Calculated properties

Zr-Al-Sn compound Zr$_{10}$Al$_{3}$Sn$_{3}$ (P$\bar{6}$2m) by PBE => E$_{form}$ -0.48 eV atom⁻¹
GaAl2AsSb2 (Pm) by SCAN (remark: doubtful: it includes the strain energy of another functional's geometry) => E$_{form}$ -0.28 eV atom⁻¹
InBi (Pm-3m) by r2SCAN => E$_{form}$ 0.11 eV atom⁻¹
YSc3Al2N6 (Cm) by rev-vdW-DF2 => E$_{form}$ -1.75 eV atom⁻¹
Pb2OS (R-3m) by r2SCAN+rVV10 (remark: doubtful: it includes the strain energy of another functional's geometry) => E$_{form}$ -0.91 eV atom⁻¹
Sb$_{2}$PClI$_{2}$ (Pmc2$_{1}$) by PBE+D3(BJ) => E$_{form}$ -0.40 eV atom⁻¹
ordered CsCd$_{0.5}$Hg$_{0.5}$Cl$_{3}$ (Fm$\bar{3}$m) by r2SCAN (remark: doubtful: it includes the strain energy of another functional's geometry) => E$_{form}$ -1.62 eV atom⁻¹
ordered W$_{0.75}$Mo$_{0.25}$Ge$_{0.25}$Si$_{1.75}$ (Imm2) by revPBE (remark: doubtful: it includes the strain energy of another functional's geometry) => E$_{form}$ -0.29 eV atom⁻¹
α-Si3N4 (P31c) by PET-MAD-S 1.6 (machine-learned potential) => E$_{form}$ -1.30 eV atom⁻¹ [measured: formation enthalpy -850.9 kJ/mol (α)]
ScSi2NbO8 (I-4m2) by PBEsol => E$_{form}$ -3.00 eV atom⁻¹
titanium monosilicide (Fm$\bar{3}$m) by PBEsol => E$_{form}$ -0.49 eV atom⁻¹ [measured: TiSi (Pnma): formation enthalpy -164.6 kJ/mol (298 K)]
ordered Sn$_{1.5}$Ge$_{0.5}$C (P3m1) by TPSS (remark: doubtful: it includes the strain energy of another functional's geometry) => E$_{form}$ 0.66 eV atom⁻¹